Calculated properties

transition-state theory on rev-vdW-DF2//r²SCAN+rVV10 gives the reaction Zr(NMe2)4 → C8H23N4Zr* + H* (by C-H scission; Zr(NMe2)4 = tetrakis(dimethylamido)zirconium) at a full inhibitor layer of aniline (bound by aniline → C6H6N* + ½ H2; 2.7 per nm²) on clean W(110) (1.48 nm² surface unit cell, gas-phase pressure of 10 Pa) (remark: not checked against measurements; a product has no bond to the surface, and might desorb; an unconfirmed saddle; assumes that the H is carried off; with estimated vibrations) a log10 of the net rate per site in s⁻¹ at 150 °C, for this reaction in the absence of competing ones of -9.7, a log10 of the net rate per site in s⁻¹ at 250 °C, for this reaction in the absence of competing ones of -9.2 and a log10 of the net rate per site in s⁻¹ at 350 °C, for this reaction in the absence of competing ones of -8.8.
transition-state theory on r²SCAN+rVV10 predicts that the reaction O-[C5H10F3Si]* + Hf(NMe2)4 → O-Hf(NMe2)3* + [C5H10F3Si]NMe2 (Hf(NMe2)4 = tetrakis(dimethylamido)hafnium) at a full inhibitor layer of (dimethylamino)dimethyl(3,3,3-trifluoropropyl)silane (bound by SiMe2(C2H4CF3)(NMe2) + H* → SiC5H10F3* + C2H7N; 1.7 per nm²) on amorphous HfO2 with 6.7 OH per 100 Å² of surface (1.19 nm² surface unit cell, gas-phase pressure of 10 Pa) (remark: not checked against measurements; an unconfirmed saddle; one patch of a glass that a learned potential made; other bonds change too; with estimated vibrations) has a log10 of the net rate per site in s⁻¹ at 150 °C, for this reaction in the absence of competing ones of -16.7, a log10 of the net rate per site in s⁻¹ at 250 °C, for this reaction in the absence of competing ones of -15.1 and a log10 of the net rate per site in s⁻¹ at 350 °C, for this reaction in the absence of competing ones of -14.0.
transition-state theory on r²SCAN+rVV10 gives the reaction Mo(C6H6)(C6H6·H)* + H2 → Mo(C6H6·H)(H2)* + C6H6 (with the co-reactant's H-H bond parted) on β-Si3N4(0001) with 6.0 OH and 6.0 NH per nm², carrying the product of O-H* + Mo(C6H6)2 → O-Mo(C6H6)(C6H6·H)* (1.50 nm² surface unit cell, gas-phase pressure of 10 Pa) (remark: not checked against measurements; a lower path may exist; a structure isn't fully relaxed; its electronic state is in doubt; the saddle may be that of another motion; the slab has a lower form) a log10 of the net rate per site in s⁻¹ at 150 °C, for this reaction in the absence of competing ones of -6.0, a log10 of the net rate per site in s⁻¹ at 250 °C, for this reaction in the absence of competing ones of -4.0, a log10 of the net rate per site in s⁻¹ at 350 °C, for this reaction in the absence of competing ones of -2.7 and a log10 of the net rate per site in s⁻¹ at 450 °C, for this reaction in the absence of competing ones of -1.7.
transition-state theory on optB88-vdW//r²SCAN+rVV10 gives the reaction Ru(EtCp)2 → C14H17Ru* + H* (by C-H scission; Ru(EtCp)2 = bis(ethylcyclopentadienyl)ruthenium) at a full inhibitor layer of 1,2,4-triazole (bound by triazole → C2H2N3* + ½ H2; 5.4 per nm²) on clean Cu(111) (1.48 nm² surface unit cell, gas-phase pressure of 10 Pa) (remark: not checked against measurements; a lower path may exist; assumes that the H is carried off; the inhibitors move aside, over an unknown barrier; with estimated vibrations) a log10 of the net rate per site in s⁻¹ at 150 °C, for this reaction in the absence of competing ones of -13.7, a log10 of the net rate per site in s⁻¹ at 250 °C, for this reaction in the absence of competing ones of -11.2 and a log10 of the net rate per site in s⁻¹ at 350 °C, for this reaction in the absence of competing ones of -9.5.
transition-state theory on r²SCAN+rVV10 predicts that the reaction MoO2Cl2 → MoO2Cl* + Cl* at a full inhibitor layer of butanethiol (bound by BuSH → C4H9S* + ½ H2; 6.5 per nm²) on bare NiAl(110) (0.92 nm² cell, gas at 10 Pa) (remark: not checked against measurements; a product has no bond to the surface, and might desorb; an inhibitor lifts off the surface, over an unknown barrier; from a constrained structure, not a true saddle; includes a rearrangement of the surface; the inhibitors move aside, over an unknown barrier; the product can fall back, so it assumes a further step that takes 1 s; the top may be a constrained point on the way into the layer; with estimated vibrations) has a log10 of the net rate per site in s⁻¹ at 250 °C, for this reaction in the absence of competing ones of -8.4, a log10 of the net rate per site in s⁻¹ at 400 °C, for this reaction in the absence of competing ones of -9.5 and a log10 of the net rate per site in s⁻¹ at 550 °C, for this reaction in the absence of competing ones of -10.3.
transition-state theory on HSE06-D3(BJ)//r²SCAN+rVV10 gives the reaction MoO2(acac)* + H2 → (MoO2(acac)·H2)* (with its H-H bond parted) on amorphous TiO2 with 4.1 OH per nm², carrying the product of O-H* + MoO2(acac)2 → O-MoO2(acac)* + Hacac (1.46 nm² cell, gas at 10 Pa) (remark: not checked against measurements; a structure isn't fully relaxed; one patch of a glass that a learned potential made; the precursor's own reaction is doubtful; with estimated vibrations) a log10 of the net rate per site in s⁻¹ at 150 °C, for this reaction in the absence of competing ones of -20.4, a log10 of the net rate per site in s⁻¹ at 250 °C, for this reaction in the absence of competing ones of -15.9, a log10 of the net rate per site in s⁻¹ at 350 °C, for this reaction in the absence of competing ones of -12.8 and a log10 of the net rate per site in s⁻¹ at 450 °C, for this reaction in the absence of competing ones of -10.6.
transition-state theory on optB88-vdW//r²SCAN+rVV10 predicts that the reaction O-H* + HfCl4 → O-HfCl3* + HCl at a full inhibitor layer of (tert-butyl)(dimethylamino)dimethylsilane (bound by SiMe2(tBu)(NMe2) + H* → SiC6H15* + C2H7N; 2.1 per nm²), less one molecule per cell, on amorphous SiO2 with 4.1 OH per nm² (1.45 nm² cell, gas at 10 Pa) (remark: not checked against measurements; one patch of a glass that a learned potential made; the slab has a lower form; with estimated vibrations) has a log10 of the net rate per site in s⁻¹ at 150 °C, for this reaction in the absence of competing ones of 4.2, a log10 of the net rate per site in s⁻¹ at 250 °C, for this reaction in the absence of competing ones of 4.1 and a log10 of the net rate per site in s⁻¹ at 350 °C, for this reaction in the absence of competing ones of 3.9.
transition-state theory on r²SCAN+rVV10 predicts that the reaction Mo(CO)6 → Mo(CO)5* + CO* at a full inhibitor layer of 2,2,6,6-tetramethyl-3,5-heptanedione (enol) (bound by Hthd → C11H19O2* + ½ H2; 1.7 per nm²) on pristine (100) surface of TiN (1.78 nm² surface unit cell, gas-phase pressure of 10 Pa) (remark: not checked against measurements; an unconfirmed saddle; its electronic state is in doubt; the product can fall back, so it assumes a further step that takes 1 s; with estimated vibrations) has a log10 of the net rate per site in s⁻¹ at 150 °C, for this reaction in the absence of competing ones of -12.2, a log10 of the net rate per site in s⁻¹ at 250 °C, for this reaction in the absence of competing ones of -12.9 and a log10 of the net rate per site in s⁻¹ at 350 °C, for this reaction in the absence of competing ones of -13.3.
transition-state theory on HSE06-D3(BJ)//r²SCAN+rVV10 predicts that the reaction MoO2(acac)* + H2 → MoHO(OH)(acac)* on hydroxylated monoclinic ZrO2(-111), with 4.5 bridging OH per nm², carrying the product of O-H* + MoO2(acac)2 → O-MoO2(acac)* + Hacac (1.33 nm² cell, gas at 10 Pa) (remark: not checked against measurements; the product can fall back, so it assumes a further step that takes 1 s; with estimated vibrations) has a log10 of the net rate per site in s⁻¹ at 150 °C, for this reaction in the absence of competing ones of -15.8, a log10 of the net rate per site in s⁻¹ at 250 °C, for this reaction in the absence of competing ones of -14.9, a log10 of the net rate per site in s⁻¹ at 350 °C, for this reaction in the absence of competing ones of -14.4 and a log10 of the net rate per site in s⁻¹ at 450 °C, for this reaction in the absence of competing ones of -14.0.
transition-state theory on optB88-vdW//r²SCAN+rVV10 gives the reaction MoO2Cl2 → MoO2Cl* + Cl* (opening one of the surface's Si-Ge bonds) on Si0.5Ge0.5(100) terminated with OH on the Si atom and H on the Ge atom of every dimer, on alternate sides of the row (1.22 nm² surface unit cell, gas-phase pressure of 10 Pa) (remark: r2SCAN+rVV10 missed its lab check on sticking probabilities; a lower, reacted state exists; a structure isn't fully relaxed; its electronic state is in doubt; one random arrangement of the alloy; other bonds change too; the product can fall back, so it assumes a further step that takes 1 s; with estimated vibrations) a log10 of the net rate per site in s⁻¹ at 150 °C, for this reaction in the absence of competing ones of -2.9, a log10 of the net rate per site in s⁻¹ at 250 °C, for this reaction in the absence of competing ones of -5.0, a log10 of the net rate per site in s⁻¹ at 350 °C, for this reaction in the absence of competing ones of -6.5 and a log10 of the net rate per site in s⁻¹ at 450 °C, for this reaction in the absence of competing ones of -7.5.
transition-state theory on r²SCAN+rVV10 gives the reaction [C8H20NSi]* + Hf(NMe2)4 → NMe2* + [C8H20NSi]Hf(NMe2)3* (Hf(NMe2)4 = tetrakis(dimethylamido)hafnium) at a full inhibitor layer of butyl(dimethylamino)dimethylsilane (bound by SiMe2(nBu)(NMe2) → SiC8H20N* + ½ H2; 1.9 per nm²), less one molecule per cell, on clean Ru(0001) (1.57 nm² surface unit cell, gas-phase pressure of 10 Pa) (remark: not checked against measurements; from a constrained structure, not a true saddle; the product can fall back, so it assumes a further step that takes 1 s; with estimated vibrations) a log10 of the net rate per site in s⁻¹ at 150 °C, for this reaction in the absence of competing ones of -22.0, a log10 of the net rate per site in s⁻¹ at 250 °C, for this reaction in the absence of competing ones of -17.9 and a log10 of the net rate per site in s⁻¹ at 350 °C, for this reaction in the absence of competing ones of -15.2.
transition-state theory on rev-vdW-DF2//r²SCAN+rVV10 predicts that the reaction Si-H* + Ru(PhEt)(Et-chd) → Si-Ru(PhEt)(Et-chd·H)* (Ru(PhEt)(Et-chd) = (1-ethyl-1,4-cyclohexadiene)(ethylbenzene)ruthenium) on 4H-SiC(0001) with 1 ML of H (one atop each surface Si) (0.98 nm² surface unit cell, gas-phase pressure of 10 Pa) (remark: this method missed its lab check on sticking probabilities; a lower path may exist; crowded by its periodic images; its electronic state is in doubt; on the hexagonally stacked one of this polytype's two terraces; the path was followed in a higher electronic state; the product can fall back, so it assumes a further step that takes 1 s; the saddle may be that of another motion; with estimated vibrations) has a log10 of the net rate per site in s⁻¹ at 150 °C, for this reaction in the absence of competing ones of -28.8, a log10 of the net rate per site in s⁻¹ at 250 °C, for this reaction in the absence of competing ones of -23.4, a log10 of the net rate per site in s⁻¹ at 350 °C, for this reaction in the absence of competing ones of -19.6 and a log10 of the net rate per site in s⁻¹ at 450 °C, for this reaction in the absence of competing ones of -17.7.
transition-state theory on rev-vdW-DF2//r²SCAN+rVV10 predicts that the reaction WF6 → WF5* + F* at a full inhibitor layer of (dimethylamino)trimethylsilane (bound by SiMe3(NMe2) + H* → SiC3H9* + C2H7N; 2.7 per nm²) on amorphous Al2O3 with 7.2 OH per 100 Å² of surface (1.11 nm² surface unit cell, gas-phase pressure of 10 Pa) (remark: not checked against measurements; one patch of a glass that a learned potential made; the product can fall back, so it assumes a further step that takes 1 s; the slab has a lower form; with estimated vibrations) has a log10 of the net rate per site in s⁻¹ at 250 °C, for this reaction in the absence of competing ones of -23.4, a log10 of the net rate per site in s⁻¹ at 400 °C, for this reaction in the absence of competing ones of -21.1 and a log10 of the net rate per site in s⁻¹ at 550 °C, for this reaction in the absence of competing ones of -19.6.
transition-state theory on optB88-vdW//r²SCAN+rVV10 predicts that the reaction Ru(EtCp)2 → C14H17Ru* + H* (by C-H scission, on the surface's metal atoms; Ru(EtCp)2 = bis(ethylcyclopentadienyl)ruthenium) on Mo(110) with a (2×1) array of threefold-coordinated O adatoms at a coverage of 0.5 ML (1.12 nm² surface unit cell, gas-phase pressure of 10 Pa) (remark: r2SCAN+rVV10 missed its lab check on sticking probabilities; assumes that the H is carried off) has a log10 of the net rate per site in s⁻¹ at 150 °C, for this reaction in the absence of competing ones of 3.9, a log10 of the net rate per site in s⁻¹ at 250 °C, for this reaction in the absence of competing ones of 3.4, a log10 of the net rate per site in s⁻¹ at 350 °C, for this reaction in the absence of competing ones of 2.7 and a log10 of the net rate per site in s⁻¹ at 450 °C, for this reaction in the absence of competing ones of 2.3.
transition-state theory on rev-vdW-DF2//r²SCAN+rVV10 gives the reaction C2H3O2* + H2 → AcOH + H* at a full inhibitor layer of acetic acid (bound by AcOH + OH* → C2H3O2* + H2O; 3.4 per nm²) on amorphous WO3 with 4.1 OH per nm² (a model of tungsten's native oxide) (1.46 nm² cell, gas at 10 Pa) (remark: r2SCAN+rVV10 missed its lab check on layers' densities and losses; from a constrained structure, not a true saddle; one patch of a glass that a learned potential made; other bonds change too; the loss may only thin the layer; the reference surface relaxed to a lower form; with estimated vibrations) a log10 of the net rate per site in s⁻¹ at 150 °C, for this reaction in the absence of competing ones of -8.2, a log10 of the net rate per site in s⁻¹ at 250 °C, for this reaction in the absence of competing ones of -5.9, a log10 of the net rate per site in s⁻¹ at 350 °C, for this reaction in the absence of competing ones of -4.3 and a log10 of the net rate per site in s⁻¹ at 450 °C, for this reaction in the absence of competing ones of -3.1.
transition-state theory on optB88-vdW//r²SCAN+rVV10 gives the reaction O-H* + Ru(tmm)(CO)3 → O-Ru(CO)3(tmm·H)* (Ru(tmm)(CO)3 = tricarbonyl(trimethylenemethane)ruthenium) at a full inhibitor layer of pyridine (bound by pyridine → C5H4N* + H*; 2.0 per nm²), less one molecule per cell, on a-MoO3 surface (4.1 OH nm⁻²) representing the native oxide of molybdenum (1.46 nm² surface unit cell, gas-phase pressure of 10 Pa) (remark: not checked against measurements; a structure isn't fully relaxed; from a constrained structure, not a true saddle; one patch of a glass that a learned potential made; the product can fall back, so it assumes a further step that takes 1 s; with estimated vibrations) a log10 of the net rate per site in s⁻¹ at 150 °C, for this reaction in the absence of competing ones of -1.5, a log10 of the net rate per site in s⁻¹ at 250 °C, for this reaction in the absence of competing ones of -3.8 and a log10 of the net rate per site in s⁻¹ at 350 °C, for this reaction in the absence of competing ones of -5.3.
transition-state theory on optB88-vdW//r²SCAN+rVV10 gives the reaction MoCl5 → MoCl4* + Cl* at a full inhibitor layer of butylphosphonic acid (bound by BuPO3H2 → PC4H10O3* + ½ H2; 4.8 per nm²), less one molecule per cell, on bare Pt(111) (1.67 nm² cell, gas at 10 Pa) (remark: not checked against measurements; the product can fall back, so it assumes a further step that takes 1 s; the reference layer relaxed to a lower form; with estimated vibrations) a log10 of the net rate per site in s⁻¹ at 250 °C, for this reaction in the absence of competing ones of 0.4, a log10 of the net rate per site in s⁻¹ at 400 °C, for this reaction in the absence of competing ones of -1.2 and a log10 of the net rate per site in s⁻¹ at 550 °C, for this reaction in the absence of competing ones of -3.4.